Calculated properties

Crystal, Symmetry, Method, Result
orthorhombic PtGaAl₂ intermetallic, No. 63, SevenNet-l3i5 (machine-learned potential), bulk modulus B0 108 GPa
TaPt, P4/mmm, PBEsol+SOC, electronic DOS in a window of about ±0.2 eV centered on the Fermi energy 0.564 states/eV per atom